Calculations on a Zr–Sc defect pair ($\mathrm{Zr_{Al}}$–$\mathrm{Sc_{Al}}$) in w-AlN (charge 0, spin 1/2, about C1 symmetry, nucleus: Al with 4 N at 1.86 to 1.91 Å, 3.08 Å from the atom with the most spin) with PBEsol on HSE06 geometries yield a quadrupole coupling constant C$_{Q}$(²⁷Al) of 3.37 MHz and an integrated spin magnetization in the atom's Voronoi volume of 0.067 electrons.
Calculations on a Zn–Mg defect pair ($\mathrm{Zn_{Al}}$–$\mathrm{Mg_{Al}}$) in α-Al$_{2}$O$_{3}$ (R$\bar{3}$c, No. 167) (charge 0, spin 1, about C1 symmetry, nucleus: Al with 6 O at 1.83 to 2.01 Å, 1.84 Å from the atom with the most spin) with HSE06 hybrid DFT yield a quadrupole coupling constant C$_{Q}$(²⁷Al) of 2.78 MHz, an EFG asymmetry parameter η of 0.74, an integrated spin magnetization in the atom's Voronoi volume of -0.007 electrons, a s-orbital spin population in the atom's PAW sphere of -0.003 electrons, an atomic p spin population ρ$_{p}$ (PAW sphere) of -0.005 electrons and a d-orbital spin population in the atom's PAW sphere of -0.001 electrons.